Simulation summary

| crystal | space group | system | functional | remark | result |
|---|---|---|---|---|---|
| TaC | Fm-3m | under (111)[11-2] shear, all other stress components relaxed | r²SCAN | past the first instability in r2SCAN | lowest Christoffel eigenvalue ρv² over all propagation directions at 14% shear strain 127.2 GPa; lowest Christoffel eigenvalue ρv² over all propagation directions at 17.5% shear strain 109.7 GPa; lowest Christoffel eigenvalue ρv² over all propagation directions at 28% shear strain 45.7 GPa; lowest Christoffel eigenvalue ρv² over all propagation directions at 42% shear strain -31.7 GPa |
| gaseous AlMeCl2 | - | name: dichloro(methyl)aluminium | binary-encounter-Bethe (BEB) theory on G0W0 levels//ωB97X-D3(BJ) | not checked against measurements | ionization rate constant Kiz for Maxwellian electrons at Te = 2 eV 2e-16 m³/s; ionization rate constant Kiz for Maxwellian electrons at Te = 3 eV 2.1e-15 m³/s; ionization rate constant Kiz for Maxwellian electrons at Te = 5 eV 1.6e-14 m³/s; ionization rate constant Kiz for Maxwellian electrons at Te = 10 eV 8.9e-14 m³/s |
| In-Ga-Zn oxide (amorphous, 3:1:1 metal atomic ratio) | - | In atom (with a share of the trapped electrons; neighbours O at 2.11, 2.27 and 2.28 Å; nearest metal In at 2.94 Å; 2.64 Å from the defect) at an O vacancy holding one H (charge -1; as H on metal; the missing O was bonded to 2 In and 2 Zn; nearest metals Zn at 1.7 Å, In at 2.2 Å, Zn at 2.3 Å, In at 2.6 Å and Zn at 3.7 Å) | LAK on r2SCAN geometries | such values missed their lab check, which had only other elements; a learned potential made the glass; it may ionize in a larger cell; metals trap two of the electrons, and in HSE06 such forms are almost never as stable as charge +1; the sign means little, as η is near 1 | indium-115 quadrupolar coupling C_Q 246 MHz; quadrupolar asymmetry 0.96 |
| cubic GaAs | - | Sn atom occupying an As lattice site, charge 0, spin 1/2, about C1 symmetry, nucleus: As with 4 Ga at 2.45 to 2.47 Å, 3.99 Å from the atom with the most spin | r2SCAN on HSE06 geometries | probably depends on the cell's size; sensitive to the k-mesh; the isotropic part lacks core polarization; in a test radical the isotropic part was over 25% off the all-electron value | ⁷⁵As isotropic hfcc 19.5 MHz; axial hyperfine interaction parameter b for ⁷⁵As (where A∥ = a + 2b) 17.2 MHz |